Q: What does isotropic Eliashberg theory in r2SCAN give for trigonal CaTi2N3 (P-3m1, trigonal) (spin-orbit: if heavy)?
A: The isotropic Migdal–Eliashberg critical temperature is 11.6 K.

Task: estimate the isotropic Eliashberg theory in r2SCAN result for cubic Ga3S4 (Fd-3m, cubic).
Answer: isotropic Migdal–Eliashberg critical temperature 1.6 K

Task: estimate the isotropic Eliashberg theory in r2SCAN result for Dy2InGe2 (P4/mbm).
Answer: isotropic Migdal–Eliashberg critical temperature 1.9 K

Q: What does Eliashberg theory (on r2SCAN's linear response, with PBEsol's spin-orbit correction) give for trigonal HfTi2N3 (P-3m1, trigonal) (spin-orbit: if heavy)?
A: The isotropic Migdal–Eliashberg critical temperature is 11.7 K, the anisotropic Eliashberg Tc with the r2SCAN functional (incl. SOC correction, if any) is 11.9 K, the dimensionless e-ph coupling constant is 0.80, the r2SCAN logarithmically averaged phonon energy ħω_log, with the spin-orbit coupling correction if any is 29.1 meV, the r2SCAN electronic specific heat coefficient γ, including any spin-orbit correction is 9.13 mJ/(mol K²) and the r2SCAN London penetration depth λL in the clean limit, including any SOC correction is 40 nm.

Q: What does isotropic Eliashberg theory in PBEsol give for CaYIn (P63/mmc)?
A: The isotropic Migdal–Eliashberg critical temperature is 0.0 K.

Task: estimate the isotropic Eliashberg theory in r2SCAN result for tetragonal Tc2Si (I4/mmm, tetragonal).
Answer: isotropic Migdal–Eliashberg critical temperature 1.0 K

Task: estimate the isotropic Eliashberg theory in r2SCAN result for Mg4Ag5In (P4/mmm).
Answer: isotropic Migdal–Eliashberg critical temperature 0.0 K

Task: estimate the isotropic Eliashberg theory in r2SCAN result for rhombohedral Zr3ON (R-3, rhombohedral).
Answer: isotropic Migdal–Eliashberg critical temperature 5.5 K